First-principles data

NbS$_{2}$Cl$_{2}$ [No. 12] (-2.4% [100] uniaxial strain) was studied in PBE+D3(BJ) (remark: doubtful), where its hole mass (harmonic mean over directions) equals 2.186 m_e.
Ti$_{3}$V$_{2}$Ge$_{3}$ [No. 193] (+1.6% [0001] uniaxial strain) was studied in DFT-r2SCAN, where its mean transverse strain equals -0.162 %.